First-principles data

Q: What does RPBE give for Al2CuMg (Cmcm) (remark: not checked against measurements)?
A: The product of bulk resistivity and electron mean free path for current along a, with constant mean free path is 11.3 ×10⁻¹⁶ Ω m², the (ρ₀λ)_b, constant mean free path is 16.4 ×10⁻¹⁶ Ω m², the ρλ along the c axis at constant λ is 10.7 ×10⁻¹⁶ Ω m² and the direction-averaged ρ₀λ product (constant mean free path approximation) is 12.4 ×10⁻¹⁶ Ω m².

Task: estimate the PBEsol result for LaAg2In (Fm-3m) (r2SCAN structure) (remark: the lattice has imaginary phonons at 295 K in one or more functionals).
Answer: ρ₀λ product (constant mean free path approximation) 18.4 ×10⁻¹⁶ Ω m²

Q: What does r2SCAN give for cubic Sc4Ir7Ge6 (Im-3m) (relaxed using the r2SCAN functional)?
A: The ρ₀λ product (constant mean free path approximation) is 25.3 ×10⁻¹⁶ Ω m².

Task: estimate the HSE06 result for ScNiB4 (Pbam) (r2SCAN structure, axes c < a < b).
Answer: product of bulk resistivity and electron mean free path for current along a, with constant mean free path 20.0 ×10⁻¹⁶ Ω m², (ρ₀λ)_b, constant mean free path 33.8 ×10⁻¹⁶ Ω m², ρλ along the c axis at constant λ 11.9 ×10⁻¹⁶ Ω m² and constant-mean-free-path ρλ (harmonic mean over the three principal axes) 18.3 ×10⁻¹⁶ Ω m²

Q: What does LAK give for Re3B (Cmcm) (remark: not checked against measurements; the lattice has imaginary phonons at 295 K in one or more functionals)?
A: The product of bulk resistivity and electron mean free path for current along a, with constant mean free path is 7.34 ×10⁻¹⁶ Ω m², the (ρ₀λ)_b, constant mean free path is 16.8 ×10⁻¹⁶ Ω m², the ρλ along the c axis at constant λ is 8.13 ×10⁻¹⁶ Ω m² and the direction-averaged ρ₀λ product (constant mean free path approximation) is 9.41 ×10⁻¹⁶ Ω m².

Q: What does HSE06 give for orthorhombic LaRh (Cmcm) (DFT-r2SCAN optimised structure, a_0 < c_0 < b_0)?
A: The product of bulk resistivity and electron mean free path for current along a, with constant mean free path is 30.6 ×10⁻¹⁶ Ω m², the (ρ₀λ)_b, constant mean free path is 40.1 ×10⁻¹⁶ Ω m², the ρλ along the c axis at constant λ is 22.4 ×10⁻¹⁶ Ω m² and the constant-mean-free-path ρλ (harmonic mean over the three principal axes) is 29.3 ×10⁻¹⁶ Ω m².

Task: estimate the HSE06 result for tetragonal LaCu2Si2 (I4/mmm) (relaxed using the r2SCAN functional).
Answer: product of bulk resistivity and electron mean free path for current along a, with constant mean free path 16.3 ×10⁻¹⁶ Ω m², ρλ along the c axis at constant λ 13.5 ×10⁻¹⁶ Ω m² and constant-mean-free-path ρλ (harmonic mean over the three principal axes) 15.2 ×10⁻¹⁶ Ω m²

Task: estimate the PBEsol result for cubic ScAu2In (Fm-3m) (relaxed using the r2SCAN functional).
Answer: ρ₀λ product (constant mean free path approximation) 11.1 ×10⁻¹⁶ Ω m²

Q: What does RPBE give for tetragonal CaCu2Si2 (I4/mmm) (remark: not checked against measurements)?
A: The product of bulk resistivity and electron mean free path for current along a, with constant mean free path is 14.6 ×10⁻¹⁶ Ω m², the ρλ along the c axis at constant λ is 9.96 ×10⁻¹⁶ Ω m² and the direction-averaged ρ₀λ product (constant mean free path approximation) is 12.7 ×10⁻¹⁶ Ω m².

Task: estimate the PBEsol result for orthorhombic NiSi (Pmmn) (relaxed using the r2SCAN functional, a the shortest axis and c the longest).
Answer: product of bulk resistivity and electron mean free path for current along a, with constant mean free path 14.0 ×10⁻¹⁶ Ω m², (ρ₀λ)_b, constant mean free path 15.5 ×10⁻¹⁶ Ω m², ρλ along the c axis at constant λ 10.7 ×10⁻¹⁶ Ω m² and constant-mean-free-path ρλ (harmonic mean over the three principal axes) 13.0 ×10⁻¹⁶ Ω m²

Q: What does HSE06 give for alpha-AuSe (crystal structure from r²SCAN, cell edges b, c, a in order of increasing length) (remark: without dispersion, so weakly bound layers or chains may lie too far apart; its Fermi surface is small, so slight doping could change this greatly)?
A: The constant-mean-free-path ρλ (harmonic mean over the three principal axes) is 248 ×10⁻¹⁶ Ω m².

Task: estimate the LAK result for tetragonal SrAu2Ga2 (P4/nmm) (relaxed using the r2SCAN functional).
Answer: product of bulk resistivity and electron mean free path for current along a, with constant mean free path 10.9 ×10⁻¹⁶ Ω m², ρλ along the c axis at constant λ 32.5 ×10⁻¹⁶ Ω m² and constant-mean-free-path ρλ (harmonic mean over the three principal axes) 14.0 ×10⁻¹⁶ Ω m²

Q: What does r2SCAN + SOC give for hexagonal Hf5NiSb3 (P63/mcm) (relaxed using the r2SCAN functional)?
A: The product of bulk resistivity and electron mean free path for current along a, with constant mean free path is 38.2 ×10⁻¹⁶ Ω m², the ρλ along the c axis at constant λ is 10.5 ×10⁻¹⁶ Ω m² and the constant-mean-free-path ρλ (harmonic mean over the three principal axes) is 20.4 ×10⁻¹⁶ Ω m².

Task: estimate the LAK result for Li2PtH2 (Immm) (r2SCAN structure, axes a < b < c).
Answer: product of bulk resistivity and electron mean free path for current along a, with constant mean free path 15.8 ×10⁻¹⁶ Ω m², (ρ₀λ)_b, constant mean free path 24.8 ×10⁻¹⁶ Ω m², ρλ along the c axis at constant λ 620 ×10⁻¹⁶ Ω m² and constant-mean-free-path ρλ (harmonic mean over the three principal axes) 28.5 ×10⁻¹⁶ Ω m²

Task: estimate the TASK result for CsCl-type RuSi (Pm-3m) (remark: not checked against measurements).
Answer: ρ₀λ product (constant mean free path approximation) 19.8 ×10⁻¹⁶ Ω m²

Task: estimate the r2SCAN result for Fe3C-type Pt3Si (r2SCAN-relaxed structure, c < a < b).
Answer: product of bulk resistivity and electron mean free path for current along a, with constant mean free path 35.0 ×10⁻¹⁶ Ω m², (ρ₀λ)_b, constant mean free path 23.6 ×10⁻¹⁶ Ω m², ρλ along the c axis at constant λ 29.3 ×10⁻¹⁶ Ω m² and constant-mean-free-path ρλ (harmonic mean over the three principal axes) 28.6 ×10⁻¹⁶ Ω m²

Task: estimate the LAK result for cubic LuNi4Sn (F-43m) (relaxed using the r2SCAN functional).
Answer: ρ₀λ product (constant mean free path approximation) 15.3 ×10⁻¹⁶ Ω m²

Q: What does PBEsol give for hexagonal LaNi4B (P6/mmm) (relaxed using the r2SCAN functional)?
A: The product of bulk resistivity and electron mean free path for current along a, with constant mean free path is 29.7 ×10⁻¹⁶ Ω m², the ρλ along the c axis at constant λ is 8.85 ×10⁻¹⁶ Ω m² and the constant-mean-free-path ρλ (harmonic mean over the three principal axes) is 16.6 ×10⁻¹⁶ Ω m².

Task: estimate the r2SCAN + SOC result for monoclinic Pd5Pb3 (C2/c) (structure relaxed with r2SCAN, axes chosen so that a > b > c).
Answer: constant-mean-free-path ρλ (harmonic mean over the three principal axes) 20.9 ×10⁻¹⁶ Ω m²

Q: What does LAK give for monoclinic Cs3Cu8Se6 (C2/m) (crystal structure from r²SCAN, cell edges b, c, a in order of increasing length)?
A: The constant-mean-free-path ρλ (harmonic mean over the three principal axes) is 58.8 ×10⁻¹⁶ Ω m².

Q: What does PBEsol give for tetragonal Lu2Pd2Pb (P4/mbm) (relaxed using the r2SCAN functional)?
A: The product of bulk resistivity and electron mean free path for current along a, with constant mean free path is 17.0 ×10⁻¹⁶ Ω m², the ρλ along the c axis at constant λ is 10.7 ×10⁻¹⁶ Ω m² and the constant-mean-free-path ρλ (harmonic mean over the three principal axes) is 14.2 ×10⁻¹⁶ Ω m².

Task: estimate the HSE06 result for cubic CaTl3 (Pm-3m) (relaxed using the r2SCAN functional).
Answer: ρ₀λ product (constant mean free path approximation) 10.1 ×10⁻¹⁶ Ω m²

Q: What does PBEsol give for Sr3Rh8B6 (Fmmm) (r2SCAN structure, axes a < b < c)?
A: The product of bulk resistivity and electron mean free path for current along a, with constant mean free path is 20.5 ×10⁻¹⁶ Ω m², the (ρ₀λ)_b, constant mean free path is 23.4 ×10⁻¹⁶ Ω m², the ρλ along the c axis at constant λ is 20.6 ×10⁻¹⁶ Ω m² and the constant-mean-free-path ρλ (harmonic mean over the three principal axes) is 21.4 ×10⁻¹⁶ Ω m².

Q: What does HSE06 give for tetragonal La2RhIn8 (P4/mmm) (relaxed using the r2SCAN functional)?
A: The product of bulk resistivity and electron mean free path for current along a, with constant mean free path is 14.6 ×10⁻¹⁶ Ω m², the ρλ along the c axis at constant λ is 33.1 ×10⁻¹⁶ Ω m² and the constant-mean-free-path ρλ (harmonic mean over the three principal axes) is 18.0 ×10⁻¹⁶ Ω m².

Q: What does r2SCAN + SOC give for rock-salt HgTe (relaxed using the r2SCAN functional) (remark: without dispersion, so weakly bound layers or chains may lie too far apart; the lattice has imaginary phonons at 295 K in one or more functionals)?
A: The ρ₀λ product (constant mean free path approximation) is 12.5 ×10⁻¹⁶ Ω m².

Task: estimate the r2SCAN + SOC result for hexagonal HfIr3B4 (P63/m) (relaxed using the r2SCAN functional).
Answer: product of bulk resistivity and electron mean free path for current along a, with constant mean free path 32.9 ×10⁻¹⁶ Ω m², ρλ along the c axis at constant λ 12.5 ×10⁻¹⁶ Ω m² and constant-mean-free-path ρλ (harmonic mean over the three principal axes) 21.3 ×10⁻¹⁶ Ω m²

Task: estimate the HSE06 result for orthorhombic Ti3Rh5 (Pbam) (r2SCAN-relaxed structure, c < a < b).
Answer: product of bulk resistivity and electron mean free path for current along a, with constant mean free path 24.8 ×10⁻¹⁶ Ω m², (ρ₀λ)_b, constant mean free path 16.0 ×10⁻¹⁶ Ω m², ρλ along the c axis at constant λ 18.4 ×10⁻¹⁶ Ω m² and constant-mean-free-path ρλ (harmonic mean over the three principal axes) 19.1 ×10⁻¹⁶ Ω m²

Q: What does r2SCAN + SOC give for tetragonal SrZn2Ge2 (I4/mmm) (relaxed using the r2SCAN functional)?
A: The product of bulk resistivity and electron mean free path for current along a, with constant mean free path is 27.3 ×10⁻¹⁶ Ω m², the ρλ along the c axis at constant λ is 39.5 ×10⁻¹⁶ Ω m² and the constant-mean-free-path ρλ (harmonic mean over the three principal axes) is 30.5 ×10⁻¹⁶ Ω m².

Q: What does PBEsol give for C15 HfW2 (relaxed using the r2SCAN functional)?
A: The ρ₀λ product (constant mean free path approximation) is 15.0 ×10⁻¹⁶ Ω m².

Q: What does r2SCAN give for tetragonal SrCu2Si2 (I4/mmm) (relaxed using the r2SCAN functional)?
A: The product of bulk resistivity and electron mean free path for current along a, with constant mean free path is 13.9 ×10⁻¹⁶ Ω m², the ρλ along the c axis at constant λ is 10.3 ×10⁻¹⁶ Ω m² and the constant-mean-free-path ρλ (harmonic mean over the three principal axes) is 12.5 ×10⁻¹⁶ Ω m².

Q: What does r2SCAN give for orthorhombic TaNi2TeSe (Pnma) (relaxed using the r2SCAN functional, b the shortest axis and c the longest) (remark: without dispersion, so weakly bound layers or chains may lie too far apart)?
A: The product of bulk resistivity and electron mean free path for current along a, with constant mean free path is 12.9 ×10⁻¹⁶ Ω m², the (ρ₀λ)_b, constant mean free path is 16.7 ×10⁻¹⁶ Ω m², the ρλ along the c axis at constant λ is 588 ×10⁻¹⁶ Ω m² and the constant-mean-free-path ρλ (harmonic mean over the three principal axes) is 21.5 ×10⁻¹⁶ Ω m².

Q: What does r2SCAN + SOC give for hexagonal Zr5Sn4 (P63/mcm) (relaxed using the r2SCAN functional)?
A: The product of bulk resistivity and electron mean free path for current along a, with constant mean free path is 33.2 ×10⁻¹⁶ Ω m², the ρλ along the c axis at constant λ is 15.6 ×10⁻¹⁶ Ω m² and the constant-mean-free-path ρλ (harmonic mean over the three principal axes) is 24.2 ×10⁻¹⁶ Ω m².